DFT results

We ran ωB97X-D3(BJ) on the transition state of the gas-phase ligand exchange PtH2(MeCp)(CH3) + SiH4 → PtH3(MeCp) + SiH3CH3 (along the singlet reaction coordinate) and found that its length of the forming Si–C bond is 2.13 angstrom and its Mayer bond order of the developing silicon–carbon bond is 0.66.
We ran HSE06 on interstitial Ta in alpha-Al2O3 [R-3c] (charge +2, spin 1/2, about Ci symmetry, nucleus: O with 4 Al at 1.90 to 2.22 Å and 1 Ta at 2.08 Å, 2.08 Å from the atom with the most spin, mean of 2 alike) (remark: this charge is never the stable one) and found that its smallest-magnitude principal value of the ¹⁷O hyperfine tensor is 4.53 MHz, its oxygen-17 hyperfine interaction tensor eigenvalue with the middle absolute value is 5.22 MHz, its ¹⁷O principal hyperfine coupling constant (largest in magnitude) is -10.2 MHz and its core contribution to the ¹⁷O Fermi contact term is 2.59 MHz.
When a Ga atom (with a share of the trapped electrons; neighbours O at 1.92, 1.93 and 1.94 Å; nearest metal Zn at 2.49 Å; 1.62 Å from the defect) at an O vacancy holding one H (charge -1; as H on metal; the missing O was bonded to 1 Ga and 2 Zn; nearest metals Ga at 1.6 Å, Zn at 1.7 Å, Zn at 2.3 Å, Zn at 3.1 Å and Zn at 3.2 Å) in amorphous oxide with a metal composition of In:Ga:Zn = 1:1:4 is calculated with HSE06 on r2SCAN geometries (remark: such values missed their lab check; a learned potential made the glass; metals trap two of the electrons, and in HSE06 such forms are almost never as stable as charge +1), the ⁷¹Ga quadrupolar coupling constant C_Q is -24.5 MHz and the η (EFG) is 0.33.
When a surface N atom (bonded to 2 Si, and to Al of the adsorbate; 0.2 Å below the adsorbate-free surface's top heavy atom; N-Si 1.65 to 1.72 Å, N-adsorbate Al 2.21 Å) beside the adsorbed product of the step AlMe2(OiPr) → AlMe(OiPr)* + Me* on β-Si3N4 (0001) surface without adsorbates (adsorbed at an areal density of 0.67/nm²) is calculated with PBEsol ΔSCF on r2SCAN+rVV10 geometries (remark: its lab check passed, but had no case like this; the surface is metastable, as it has a lower form; the product may have lower forms), the N 1s core-level binding energy (CLBE, from the surface's pre-adsorption vacuum level, aligned to one measured peak) is 402.92 eV and the N 1s core-level shift with respect to the substrate line is 0.11 eV.
When an ordered monolayer of the thiol C6HF5S (R-SH → RS* + H*, R = pentafluorophenyl, H* on a surface anion) on bare monoclinic HfO2(-111) substrate (surface density 3.44 molecules per nm², 3 in each cell) is calculated with r2SCAN+rVV10 on rev-vdW-DF2 geometries (remark: this kind of calculation missed its lab check; such changes were mostly too negative; protons moved, so the layer isn't quite the equation's product), the Φ_coated − Φ_uncoated (step in E_vac at zero band bending) is 0.44 eV.
We ran HSE06-D3(BJ)//r2SCAN+rVV10 on the etch step (*O)3SiF + HF(g) + NH3(g) → (*O)2SiF2 + *OH + NH3(g) (HF breaking the Si-O back bond, with NH3 as the proton's relay) on amorphous SiO2 with a free OH density of 1.4 nm⁻² (site: Si, initial bonds: F 1.58 Å, O 1.62 Å, O 1.64 Å, O 1.66 Å, bond broken: 1.66 Å, cell area: 1.45 nm²) (remark: one patch of a glass that a learned potential made; one site of one small amorphous model; the surface is metastable, as it has a lower form) and found that its calculated band gap of the thin slab before the reaction step, including surface states is 6.88 eV, its vacuum-aligned HOMO level of the starting slab is -8.99 eV and its LUMO level of the slab before the etch step (E_vac = 0) is -2.11 eV.
When Os substituting for Zr in monoclinic zirconium(IV) oxide [No. 14] (charge -1, spin 1/2, about C1 symmetry, nucleus: O with 3 Zr at 2.09 to 2.15 Å, 2.74 Å from the atom with the most spin) is calculated with DD-PBE0 on HSE06 geometries, the ¹⁷O Fermi contact term is -29.9 MHz, the axial component of the ¹⁷O hyperfine tensor, (A∥ − A_iso)/2 is -6.14 MHz, the ¹⁷O quadrupolar coupling constant CQ is 1.35 MHz and the N↑ − N↓ in the atom's Voronoi cell is 0.046 electrons.
We ran optB88-vdW//rev-vdW-DF2 on the reaction Co(tmeda)Cl2* → Co(tmeda)Cl* + Cl* on Si-terminated CoSi2(111) precovered with 8.1 H per nm² (1.49 nm² cell, tmeda: tetramethylethylenediamine) (remark: the same calculation in rev-vdW-DF2 missed its lab check on clean surfaces' barriers; an adsorbed state may be short-lived; it may split as it lands; the layer has a lower arrangement that the search missed; the barrier may be far too high, as the path may not begin at the reactant's lowest pose; the barrier may be far too high, as the top wasn't joined to the reactant; no saddle, as the path falls straight to the products) and found that its proposed-path barrier height above the adsorbed initial state is 0.30 eV.
We ran HSE06 on r2SCAN geometries on an O atom (bonded to 4 Zn at 1.93 to 2.10 Å) in a-GaZnO (Ga:Zn = 1:5) (quenched sample no. 3, free of defects) (remark: such values missed their lab check; a learned potential made the glass) and found that its ¹⁷O quadrupole coupling constant (C_Q) is -2.33 MHz.
When Cl substituting for C paired with Ga substituting for Si in 4H-carborundum (4H polytype, charge +1, spin 1/2, on the hexagonal site of C and the hexagonal site of Si, about Cs symmetry, nucleus: Cl with 3 Si at 2.22 to 2.47 Å and 1 Ga at 2.36 Å, part of the defect, 2.47 Å from the atom with the most spin) is calculated with PBEsol on HSE06 geometries (remark: the isotropic part lacks core polarization; in a test radical the isotropic part was over 25% off the all-electron value), the ³⁵Cl isotropic HFCC is 76.2 MHz and the anisotropic ³⁵Cl hyperfine parameter b (A∥ = a + 2b) is 1.79 MHz.
We ran r2SCAN+rVV10 on a surface Ti atom (bonded to 5 N, and to S of the adsorbate; level with the adsorbate-free surface's top heavy atom) beside intact adsorbed COS on clean (100)-oriented TiN surface (adsorbed at an areal density of 0.86/nm²) and found that its d_min(Ti–N) is 2.00 angstrom, its max. Ti-N bond distance is 2.23 angstrom and its surface–adsorbate Ti–S bond length is 2.60 angstrom.
When the aqueous cleavage of the Si-O bond of Si(OSi(OH)3)F2-OSi(OH)3 (a cluster model of SiO2) by acid hydrolysis with H3O⁺ (with 3 extra explicit water molecules and 1 M etchant, via an associative route) is calculated with ωB97M-V/C-PCM//B3LYP-D4 (remark: this method missed its lab check; the change with temperature is unreliable; probably too high, as the hydronium must stay beside the bond), the log₁₀(k_TST/s⁻¹) per bond (80 °C, [etchant] = 1 M) is -1.3 and the log₁₀(k_TST/s⁻¹) per bond (160 °C, [etchant] = 1 M) is -0.6.
When CH2CH2I adsorbed on F-precovered Mo(110) with 10.7 F atoms per nm² (1.12 nm² surface supercell) is calculated with rev-vdW-DF2 (remark: the layer rearranges into a higher form than its reference, and a lower one may exist; an adsorbed state may be short-lived; the layer has a lower arrangement that the search missed), the minimum adsorbate–surface C–Mo distance is 2.31 angstrom, the minimum adsorbate–surface I–Mo distance is 2.75 angstrom, the longest C–H bond in the adsorbed species is 1.11 angstrom, the d_C–C of the adsorbed species is 1.51 angstrom and the d_C–I of the adsorbed species is 2.22 angstrom.
When a Ga atom (neighbours O at 1.82, 1.85, 1.85 and 1.91 Å; nearest metal Ga at 2.87 Å; 2.93 Å from the defect) at an O vacancy (charge +2; the missing O was bonded to 2 Ga; nearest metals Ga at 2.5 Å, Ga at 2.9 Å, Ga at 3.2 Å, Ga at 3.4 Å and Ga at 3.6 Å) in amorphous form of Ga2O3 is calculated with LAK ΔSCF on r2SCAN geometries (remark: not checked against measurements; a learned potential made the glass; includes a lasting rearrangement of the glass; without the cell's charged background, about 0.2 eV higher per unit of positive charge), the EB(Ga 2p) − ⟨EB(Ga 2p, defect-free film)⟩ is 0.71 eV.
We ran HSE06 on r2SCAN geometries on an In atom (bonded to 6 O; 3.65 Å from the defect) (the lower in coupling of 2 such) at interstitial H (charge -1; as H on metal; nearest metals Ga at 1.6 Å, Ga at 2.9 Å, In at 3.0 Å, Zn at 3.5 Å and Ga at 3.5 Å) in amorphous oxide with a metal composition of In:Ga:Zn = 3:2:1 (remark: such values missed their lab check, which had only other elements; a learned potential made the glass; usually not the lowest form at this charge) and found that its C_Q(¹¹⁵In) is -121 MHz.
When Sc substituting for B in cubic boron monoarsenide [No. 216] (overall spin moment 1 μB when the defect charge is +1, 0 μB when it is 0) is calculated with HISS (remark: it has rearranged away from the named sites), the mass-weighted atomic displacement between the relaxed +1 and 0 charge states is 5.44 amu^½ Å and the largest single-atom relaxation between charge states +1 and 0 is 0.62 angstrom.